Simulation summary

Compound; System; Functional; Remark; Result
α-cristobalite SiO2(101) with a single-silanol density of 4.9 nm⁻²; "reaction O-AlMe2* + glycol → O-AlMe(OCH2CH2OH)* + CH4 (co-reactant's ligand exchange; following O-H* + AlMe3 → O-AlMe2* + CH4; the grafted Al is bonded to one O and one OH of the surface), cell area 1.63 nm²"; transition-state theory on r2SCAN+rVV10; this method missed its lab check on barriers; "log10 of the rate constant of crossing the barrier in s⁻¹ (from the adsorbed state, 100 °C) 3.7; log10 of the rate constant of crossing the barrier in s⁻¹ (from the adsorbed state, 200 °C) 5.4; log10 of the rate constant of crossing the barrier in s⁻¹ (from the adsorbed state, 300 °C) 6.5; log10 of the rate constant of crossing the barrier in s⁻¹ (from the adsorbed state, 400 °C) 7.3"
β-Si3N4(0001) surface with 6.0 NH2/nm² and 6.0 NH/nm²; "reaction N-WCl4* + N2H4 → N-WCl3(NHNH2)* + HCl (co-reactant's ligand exchange; following N-H* + WCl5 → N-WCl4* + HCl; the grafted W is bonded to one N of the surface; one surface proton has also moved), 1.50 nm² supercell"; transition-state theory on ωB97M-V//r2SCAN+rVV10; "r2SCAN+rVV10 missed its lab check on barriers; a lower path may exist; the products lie above the transition state"; log10 of the rate constant of crossing the barrier in s⁻¹ (from the adsorbed state, 400 °C) 5.2